Crystal & Symmetry & System & Functional & Result \\
\hline
Cs2CuNbSe4 & Fddd & (100) surface, 4.3 Å film & HSE06 hybrid DFT & work function Φ 3.4 eV \\
MoPt2-type Pt$_2$V & - & (010) facet, 3.8 Å thin film & GGA-PBE & surface energy γ 2.5 J m-2 \\